DFT results

We ran rev-vdW-DF2 on HfCp2Me2 adsorbed on TiN(111), with a full layer of NH in the places of the next N (molecular adsorption, coverage 1.08 nm⁻²) (remark: not checked against measurements; an idealized termination) and found that its adsorption energy (negative if bound) is -0.67 eV.
When CH3* → CH2* + H* on C49 TiSi2(021) (Si-terminated, a < c < b setting) is calculated with harmonic transition-state theory on rev-vdW-DF2 (remark: this method missed its lab check on barriers), the log10 of the forward rate constant in s⁻¹ (200 °C) is 4.4, the log10 of the forward rate constant in s⁻¹ (300 °C) is 5.9, the log10 of the forward rate constant in s⁻¹ (400 °C) is 6.9 and the log10 of the backward rate constant in s⁻¹ (300 °C, per site at unit coverages) is 8.8.
When the etch step (*Si)GeF3 + H2O(g) → *SiH + GeF3(OH)(g) (H2O breaking the last Ge-Si back bond) on Si(111) with a monolayer of H (one on each outermost Si atom) (cell area 1.15 nm²) is calculated with HSE06-D3(BJ)//r2SCAN+rVV10 with a ωB97M-V cluster correction (remark: r2SCAN+rVV10 missed its lab check on barriers), the activation barrier (from the adsorbed state) is 2.56 eV, the transition-state energy (relative to the separated reactants) is 2.26 eV, the reverse barrier (from the adsorbed products) is 2.01 eV and the overall barrier (largest rise from any state to a later one, desorption included) is 2.56 eV.
When a suspended (110)-oriented film, 0.67 nm in thickness, of Rh in Fm-3m (5 atomic layers thick, top surface covered by an ordered oxygen overlayer at 9.8 atoms nm⁻²) is calculated with PBEsol on rescaled r2SCAN geometries (remark: not checked against measurements), the adsorption energy per O atom (against ½ O2, negative if bound, without zero-point energy) is -1.73 eV.
When an O atom (bonded to 2 In and 1 Ga; 3.98 Å from the defect) at an O vacancy holding one H (charge +1; as H on metal; the missing O was bonded to 1 In and 2 Ga; nearest metals Ga at 2.1 Å, In at 2.3 Å, Ga at 2.7 Å, Ga at 3.3 Å and In at 3.5 Å) in amorphous In-Ga oxide (In:Ga = 3:1) is calculated with r2SCAN (remark: such values missed their lab check; a learned potential made the glass; the sign means little, as η is near 1), the quadrupole coupling C_Q of ¹⁷O is -4.49 MHz and the field-gradient asymmetry η is 0.90.
We ran ωB97X-D3(BJ) on gaseous BMe(OH2)⁺ (doublet, cation of: aqua(methyl)boron) and found that its B-C distance is 1.524 Å, its B-O distance is 1.463 Å and its C-B-O angle is 121 degrees.
When dissociative electron capture by gaseous SiF2 to give SiF + F⁻ is calculated with PBE0-D3(BJ)//ωB97X-D3(BJ) (remark: not checked against measurements), the thermochemical threshold energy at 0 K is 3.17 eV.
We ran harmonic transition-state theory on optB88-vdW//rev-vdW-DF2 on the reaction OH* → H* + O* on N-terminated ε-TaN(10-11) (remark: the same calculation in rev-vdW-DF2 missed its lab check on barriers) and found that its log10 of the forward rate constant in s⁻¹ (200 °C) is 6.9, its log10 of the forward rate constant in s⁻¹ (300 °C) is 7.9, its log10 of the forward rate constant in s⁻¹ (400 °C) is 8.7 and its log10 of the backward rate constant in s⁻¹ (300 °C, per site at unit coverages) is -2.7.
We ran rev-vdW-DF2//r2SCAN+rVV10 on the reaction 1/2 N2(g) → N(surface) on initially unpassivated copper (110) surface with nitrogen adsorbed to an areal density of 8.4 atoms/nm² (0.72 nm² supercell) (remark: r2SCAN+rVV10 missed its lab check; a rebuilt layer, which a real surface needn't reach) and found that its mean reaction energy (from zero up to this coverage) is 0.59 eV and its mean reaction energy (from 5.6 per nm² up to this coverage) is 0.61 eV.
We ran r2SCAN on Ta impurity in Mo2N in I4_1/amd (element-rich limits at μ_i = μ_i(pure element) or where a vacancy formation energy reaches zero, other compounds neglected) (remark: this method missed its lab check; the host's order may not be its lowest; the perfect host can distort, which makes this less sure; this route is in doubt) and found that its equilibrium activation energy of diffusion by Mo vacancies, from its most stable site (Mo-rich) is 2.66 eV and its equilibrium activation energy of diffusion by Mo vacancies, from its most stable site (N-rich) is 2.64 eV.
We ran HSE06 on a native O interstitial in C-type Y2O3 (lowest-energy structure taken separately for each charge) (remark: not checked against measurements) and found that its change in formation energy at a hydrostatic volume change of -1.5% (charge 0) is 109 meV, its change in formation energy at a hydrostatic volume change of +1.5% (charge 0) is -107 meV, its change in formation energy at -2% biaxial strain in the (001) plane in the most favourable orientation (charge 0) is 96 meV, its change in formation energy at +2% biaxial strain in the (001) plane in the most favourable orientation (charge 0) is -203 meV, its change in formation energy at -1% strain under uniaxial stress along [110] in the most favourable orientation (charge 0) is -11 meV and its change in formation energy at +1% strain under uniaxial stress along [110] in the most favourable orientation (charge 0) is -77 meV.
When the band of the O-C stretch of CH3 bonded to O (the 2nd highest in wavenumber of 3 such; one mode per cell) at the reacting site after the step O-H* + Hf(OMe)4 → O-Hf(OMe)3* + MeOH on SiO2(101) (α-cristobalite, 4.9 single silanols/nm²) (1.6 nm² surface cell) is calculated with PBEsol (remark: the product may have lower forms), the mean length of the stretching bonds is 1.413 Å.